Calculated properties

isolated neutral Ne–Mg diatomic system, most stable electronic state found within the spin-unrestricted approach by scalar-relativistic r2SCAN => ⟨S²⟩ at 0.1 Å 2.34, ⟨S²⟩ at 0.125 Å 2.00, ⟨S²⟩ at 0.15 Å 2.01, ⟨S²⟩ at 0.2 Å 2.01, ⟨S²⟩ at 0.25 Å 2.02, ⟨S²⟩ at 0.3 Å 2.02
(10-10) surface of fluorinated wurtzite-type ZnO, 11.9 F atoms/nm², etch step *ZnF2 + HF(g) → *ZnF2-F + H (on 1 O) (HF splitting its H-F bond), surface area of 1.34 nm² per cell by rev-vdW-DF2//r2SCAN+rVV10 (remark: not checked against measurements; the surface is metastable, as it has a lower form) => pre-reaction adsorption energy, negative for a bound state -0.41 eV, reaction energy with the separated reactants as the zero of energy -0.74 eV
a Si dangling bond (backed by two Si and one O) near the interface of HfO2/SiO2 on Si(001), 0.6 Å into the Si from interface 1, the upper (001) face of Si against SiO2, total charge 0, reaction: Si-H → H in one of that atom's back bonds by HISS (remark: one path at one site in one model; the end is hardly a minimum; the same calculation in HSE06 missed its lab check) => barrier height for the reverse reaction 0.03 eV, ΔE = E_final − E_initial 2.37 eV
a free-standing (011) film of 8 cation layers cut from polar orthorhombic (Pca21) HfO2, polar axis c, with 2 × (OH⁻ added on the positive face and H⁺ added on the negative face) per 37 Å² cell by HSE06 on r2SCAN+rVV10 geometries (remark: this method missed its lab check; it may have no barrier to the lower form; sensitive to the arrangement of H; only metastable; the k-mesh can miss a band edge) => IE from the bulk valence band edge (P⁺ face) 6.80 eV, ionisation energy from the bulk band edge (polarisation's negative face) 6.04 eV
bond scission of adsorbed BH2N(CH3)2 that gives BHN(CH3)2* and H* on molybdenum (321) by rev-vdW-DF2 (remark: this method missed its lab check) => barrier height from the adsorbed reactant to the transition state 0.21 eV, transition-state energy relative to the gas-phase reactant -2.14 eV
bare Cu(100), ordered monolayer of the alkyne C20H38 (R-C≡CH → RCC* + ½ H2, R = octadecyl), 4.51 molecules per nm², 2 per cell by r2SCAN+rVV10 on rev-vdW-DF2 geometries (remark: not checked against measurements) => per-molecule reaction energy ΔE_r (from the uncoated surface and gaseous reactant, ΔE_r < 0 favorable) -2.83 eV, substrate workfunction (WF) before SAM deposition 4.65 eV
zinc-blende SiGe, Y dopant on a Si site, alloy with ordered site occupancy, spin-only moment 0 μ_B at charge state +1, 1 μ_B at charge state 0 by HSE06 + one-dimensional multiphonon theory (remark: one vibration describes it poorly; such values missed their lab check badly, and real capture can be far faster) => direct non-radiative multiphonon capture cross-section for holes at room temperature, defect initially in charge state 0 8e-16 cm², direct non-radiative multiphonon capture cross-section for holes at 150 K, defect initially in charge state 0 1.9e-16 cm², direct non-radiative multiphonon capture cross-section for holes at 450 K, defect initially in charge state 0 1.1e-15 cm², direct multiphonon rate coefficient for hole capture at room temperature into the defect with initial charge q = 0 1.4e-08 cm³/s, thermal activation energy of σ_p near 300 K, hole capture by the defect in charge state 0 0.03 eV
RuCl(CO)2 adsorbed on Ru(0001) by rev-vdW-DF2 => net QTAIM charge on the adsorbate -0.73 e, Δφ on adsorption at 1.02 nm² per adsorbate 0.31 eV, wavenumber of the stiffest harmonic adsorbate mode 1784 1/cm
the aqueous conversion of [Cu(OH)2(H2O)3] (square pyramidal, doublet) to [Cu(OH)2(H2O)2] (square planar, doublet), balanced by liquid water by PBE0-D3(BJ)/SMD//B3LYP-D4 with no outer waters (remark: not checked against measurements) => standard Gibbs free energy change at 25 °C -3.4 kJ/mol
isolated neutral Sc–Cs diatomic system, lowest-lying state found, measured from the free-atom dissociation limit by scalar-relativistic Hartree-Fock (remark: not checked against measurements) => pair interaction energy at an interatomic distance of 0.6 Å 1086.4 eV, pair interaction energy at an interatomic distance of 0.7 Å 654.1 eV, pair interaction energy at an interatomic distance of 0.8 Å 424.5 eV, pair interaction energy at an interatomic distance of 0.9 Å 289.2 eV, pair interaction energy at an interatomic distance of 1 Å 199.7 eV, pair interaction energy at an interatomic distance of 1.1 Å 137.3 eV
clean (0001)-oriented α-Al2O3 surface, C atom (bonded to H, C and S; C-C 1.39 Å, C-S 1.70 Å) of intact adsorbed thiophene, at a coverage of 0.73/nm² by r2SCAN ΔSCF on r2SCAN+rVV10 geometries (remark: its lab check passed, but had no case like this) => E_B(C 1s) (adsorbate-free surface E_vac = 0, calibrated to one experimental line) 290.97 eV
model of the nitrided Ge(001)–GeO2 interface, model's 2 Ge atoms bonded to three Ge and one H in the Ge in a stack by PBEsol on HSE06 geometries (remark: atoms' shifts narrowly missed their lab check; one small model of the interface) => mean initial-state Ge 2p binding energy shift relative to the average in the Ge interior -0.20 eV, minimum Ge 2p binding-energy shift in the initial-state approximation, referenced to the mean line inside the germanium -0.25 eV, max initial-state ΔE_B(Ge 2p) relative to the mean E_B inside the Ge -0.14 eV
amorphous In-Ga-Zn-O (In:Ga:Zn = 3:1:1), O atom (bonded to 2 In, 1 Ga and 1 Zn; 3.53 Å from the defect) at an O vacancy (charge 0; the missing O was bonded to 3 In; nearest metals In at 1.7 Å, In at 2.0 Å, In at 2.6 Å, Zn at 3.3 Å and In at 3.6 Å) by HSE06 on r2SCAN geometries (remark: such values missed their lab check; a learned potential made the glass) => ¹⁷O NMR quadrupolar coupling parameter C_Q 2.82 MHz
1H-WSe2 monolayer, free-standing, with two side-by-side Se vacancies in the upper Se plane and one Li atom, adsorbed from above, 79-atom sheet supercell by HSE06+rVV10 on r2SCAN+rVV10 geometries => highest occupied eigenvalue aligned to the electrostatic vacuum potential on the atom's side -4.79 eV, lowest unoccupied molecular orbital (LUMO) energy with respect to the vacuum on the atom's side of the sheet -3.85 eV
t-phase HfO2 (P42/nmc) with 18.8% Sb (cation-site basis) and 4.69% compensating O vacancies (O-site basis), cell and ions relaxed to zero stress, single Hf26Sb6O61 SQS cell by HSE06 (remark: not checked against measurements; the tetragonal cell is distorted, and is tetragonal only on average) => short lattice constant of the pseudocubic cell 5.131 Å, intermediate edge length of the pseudocubic cell 5.135 Å, largest pseudocubic lattice parameter 5.227 Å
the gas-phase addition MoO2I2 + Si2H6 → MoO(SiH3O)(SiH3)I2 by PBE0-D3(BJ)//ωB97X-D3(BJ) (remark: not checked against measurements) => Δ‡H at 298 K (singlet PES, referenced to separated reactants) 116.7 kJ/mol
SiO2 on (001) silicon (model 2), Si atom (bonded to 1 H at 1.46 Å, 1 O at 1.66 Å and 2 Si at 2.37 to 2.38 Å; bonded to the added H; 2.6 Å into the Si from the interface) at a regular Si-Si bond with added H and Cl (charge 0; 1.0 Å into the Si from the interface) in a stack by r2SCAN ΔSCF on HSE06 geometries (remark: atoms' shifts narrowly missed their lab check; one small model of the interface; the frozen core made Si's shifts 12% too large in test molecules) => XPS binding-energy shift of Si 2p from the same atom's defect-free value 0.02 eV
(10-14) CoCl2, reaction Co(C2H5)* + Cl* + C2H6(g) → Co(C2H5)2* + HCl(g) at a top Co atom (originally bonded to 5 Cl), surface area of 1.49 nm² per cell by HSE06-D3(BJ)//r2SCAN+rVV10 (remark: not checked against measurements; another spin state is close in energy; its electronic state is in doubt) => ligand-uptake reaction energy 2.10 eV
bare TiN(100), surface Ti atom (bonded to 5 N, and to N of the adsorbate; level with the adsorbate-free surface's top heavy atom; one of 2 alike) beside intact adsorbed benzotriazole, coverage 0.86 per nm² by r2SCAN ΔSCF on r2SCAN+rVV10 geometries (remark: its lab check passed, but had no case like this) => Ti 2p3/2 binding energy shift relative to the substrate peak 0.12 eV, initial-state contribution to the Ti 2p3/2 core-level shift relative to the substrate peak 0.19 eV, Ti 2p3/2 core-level shift from the substrate line (final-state part only) -0.07 eV
non-crystalline SiO2 with 4.1 surface OH groups per square nanometer, dicarbonyl(cyclopentadienyl)(ethyl)ruthenium adsorbed on a full inhibitor layer of (dimethylamino)trimethylsilane (bound by SiMe3(NMe2) + H* → SiC3H9* + C2H7N; 2.8 per nm²), less one molecule per cell,, A = 1.45 nm² per cell by HSE06-D3(BJ)//r2SCAN+rVV10 (remark: not checked against measurements; one patch of a glass that a learned potential made; the slab has a lower form) => adsorption energy of the intact molecule, negative when bound -0.81 eV
gas-phase reaction Si(CH3)3(NHSi(CH3)3) + Si(O)(OSiH3)2 → Si(CH3)3(NHSi(OSiH3)2(OSi(CH3)3)), second reactant: a molecular model of a silanone, which is an Si=O; surface modeled: silica by ωB97X-D3(BJ) => reaction entropy ΔS_r (298 K, 1 bar) -190.9 J/(mol K), ZPE contribution to the enthalpy of reaction 7.9 kJ/mol
(0001) GaN capped with Al2SiO5, Si atom (bonded to 4 O at 1.56 to 1.68 Å; 4.7 Å into the amorphous Al2SiO5 from the interface at the Ga face (0001) of GaN) in a stack by PBEsol ΔSCF on HSE06 geometries (remark: atoms' shifts narrowly missed their lab check; one small model of the interface; the frozen core made Si's shifts 12% too large in test molecules) => ΔE_B(Si 2p) referenced to the average line position inside the a-Al2SiO5 layer -0.41 eV, ΔE_B(Si 2p, initial state) relative to the amorphous Al2SiO5 interior mean -0.40 eV, final-state term of ΔE_B(Si 2p) relative to the mean line inside the a-Al2SiO5 -0.01 eV
reaction 3 Rh(CH2CHCH2)3(g) + 8 SiH2I2(g) → Rh3Si4(s) + 4 SiI4(g) + 9 CH3CHCH2(g) + 7/2 H2(g) by r2SCAN+rVV10//rev-vdW-DF2 (remark: this method missed its lab check, putting depositions too far uphill) => reaction energy (electronic) -11.63 eV, Gibbs free energy of reaction at 200 °C and 1 bar partial pressure of each gas -14.96 eV, Gibbs free energy of reaction at 300 °C and 1 bar partial pressure of each gas -15.73 eV, Gibbs free energy of reaction at 400 °C and 1 bar partial pressure of each gas -16.49 eV
Ge(100)-2×1 with the dangling bond of every dimer atom saturated by one H, etch step (*Ge)2(*GeH)GeF + HF(g) + HF(g) → (*Ge)2GeF2 + *GeH2 + HF(g) (HF breaking the Ge-Ge dimer bond, with a second HF as the proton's relay), simulation cell of 1.28 nm² by r2SCAN+rVV10 (remark: not checked against measurements) => total adsorption energy of the two co-adsorbed reactants (negative for exothermic adsorption) -0.98 eV, reaction energy ΔE_r (free reactants → free products) -0.67 eV, energy of reaction from infinitely separated reactants to surface-bound products prior to desorption -1.14 eV, desorption energy of the gas-phase product 0.47 eV